DFT results

r2SCAN run on GdPdTl [P-62m] finished: mean Bader charge (Gd) = 1.55 e, mean Bader charge (Pd) = -1.09 e, mean Bader charge (Tl) = -0.47 e
r²SCAN+rVV10 run on La4FeCl5 [C2/m] finished: mean Bader charge (La) = 1.45 e, mean Bader charge (Fe) = -1.75 e, mean Bader charge (Cl) = -0.81 e
r2SCAN run on V6W5Ge [Immm] finished: mean Bader charge (V) = 0.77 e, mean Bader charge (W) = -0.73 e, mean Bader charge (Ge) = -0.94 e
r²SCAN+rVV10 run on Fr2Rb2CuO2 [C2/m] finished: mean Bader charge (Fr) = 0.43 e, mean Bader charge (Rb) = 0.73 e, mean Bader charge (Cu) = 0.34 e, mean Bader charge (O) = -1.34 e
r²SCAN+U run on SrMn6O11 [Cmc21] finished: mean Bader charge (Sr) = 1.66 e, mean Bader charge (Mn) = 1.88 e, mean Bader charge (O) = -1.17 e
r2SCAN run on YAuO3 [P21/m] finished: mean Bader charge (Y) = 2.25 e, mean Bader charge (Au) = 1.13 e, mean Bader charge (O) = -1.13 e
r²SCAN+rVV10 run on Ba2ZnBi2 [Ibam] finished: mean Bader charge (Ba) = 1.28 e, mean Bader charge (Zn) = 0.09 e, mean Bader charge (Bi) = -1.33 e
r2SCAN run on Sr5Zn2Sn5 [C2/m] finished: mean Bader charge (Sr) = 1.37 e, mean Bader charge (Zn) = -0.34 e, mean Bader charge (Sn) = -1.23 e
r2SCAN run on Ca2GaSn [Amm2] finished: mean Bader charge (Ca) = 1.37 e, mean Bader charge (Ga) = -1.19 e, mean Bader charge (Sn) = -1.54 e
r2SCAN run on Hf2Ti3Ir [P63/mmc] finished: mean Bader charge (Hf) = 0.72 e, mean Bader charge (Ti) = 0.47 e, mean Bader charge (Ir) = -2.84 e
r2SCAN run on MoFe2Ni [I-4m2] finished: mean Bader charge (Mo) = 0.45 e, mean Bader charge (Fe) = 0.03 e, mean Bader charge (Ni) = -0.50 e
r²SCAN+U run on NaGdCu6O8 [Pm-3] finished: mean Bader charge (Na) = 0.88 e, mean Bader charge (Gd) = 2.12 e, mean Bader charge (Cu) = 1.06 e, mean Bader charge (O) = -1.17 e
r²SCAN+rVV10 run on C6H6CuN8O4 [P21/c] finished: mean Bader charge (Cu) = 1.20 e, mean Bader charge (C) = 1.06 e, mean Bader charge (O) = -1.24 e, mean Bader charge (N) = -0.45 e, mean Bader charge (H) = 0.17 e
r2SCAN run on Y5Rh2Bi [I4/mcm] finished: mean Bader charge (Y) = 1.40 e, mean Bader charge (Rh) = -2.46 e, mean Bader charge (Bi) = -2.06 e
r2SCAN run on Ba2ZnGe3 [P63/mmc] finished: mean Bader charge (Ba) = 1.24 e, mean Bader charge (Zn) = -0.08 e, mean Bader charge (Ge) = -0.80 e
r²SCAN+rVV10 run on KMnTe2 [I-4m2] finished: mean Bader charge (K) = 0.80 e, mean Bader charge (Mn) = 0.92 e, mean Bader charge (Te) = -0.86 e
r2SCAN run on PdIn6 [P4/mmm] finished: mean Bader charge (Pd) = -0.81 e, mean Bader charge (In) = 0.14 e
r2SCAN run on Ni2AuSi4 [R-3m] finished: mean Bader charge (Ni) = -0.93 e, mean Bader charge (Au) = -0.56 e, mean Bader charge (Si) = 0.61 e
r2SCAN run on Ba3CaBi2O9 [Immm] finished: mean Bader charge (Ba) = 1.61 e, mean Bader charge (Ca) = 1.57 e, mean Bader charge (Bi) = 2.59 e, mean Bader charge (O) = -1.29 e
r²SCAN+rVV10 run on RbMnP2Se7 [P1] finished: mean Bader charge (Rb) = 0.84 e, mean Bader charge (Mn) = 1.19 e, mean Bader charge (P) = 0.52 e, mean Bader charge (Se) = -0.44 e
r²SCAN+U run on Dy2Co(SO4)2(TeO3)2 [P-1] finished: mean Bader charge (Dy) = 2.32 e, mean Bader charge (Co) = 1.45 e, mean Bader charge (Te) = 2.41 e, mean Bader charge (S) = 4.10 e, mean Bader charge (O) = -1.36 e
r2SCAN run on Ba6IrPt [R-3] finished: mean Bader charge (Ba) = 0.72 e, mean Bader charge (Ir) = -2.30 e, mean Bader charge (Pt) = -2.00 e
r2SCAN run on MgZn2S3 [Imm2] finished: mean Bader charge (Mg) = 1.67 e, mean Bader charge (Zn) = 0.96 e, mean Bader charge (S) = -1.20 e
r2SCAN run on CdZrF6 (cadmium hexafluorozirconate) [Fm-3m] finished: mean Bader charge (Cd) = 1.59 e, mean Bader charge (Zr) = 2.91 e, mean Bader charge (F) = -0.75 e